{"formula": "ZrSi3O8", "sg": "C2", "xc": "GGA-PBEsol", "volume per atom [Å3/atom]": 18.0}
{"formula": "HfSnS4", "sg": "C2/m", "xc": "rev-vdW-DF2", "volume per atom [Å3/atom]": 22.7}